Computed values

formula, symmetry, functional, result
ScTaC, "Pmmn, orthorhombic", r²SCAN, interband part of Im ε(ω) at a photon energy of 0.5 eV 27; interband part of Im ε(ω) at a photon energy of 0.75 eV 28; interband part of Im ε(ω) at a photon energy of 1 eV 33; interband part of Im ε(ω) at a photon energy of 1.25 eV 27; interband part of Im ε(ω) at a photon energy of 1.5 eV 24; interband part of Im ε(ω) at a photon energy of 2 eV 15
BaSrAu4, P6/mmm, r²SCAN, interband part of Im ε(ω) at a photon energy of 3 eV 5.9; interband part of Im ε(ω) at a photon energy of 5 eV 5.4